- Ta2MoRe (Fm-3m): rSCAN mean atomic volume 16.4 Å³ per atom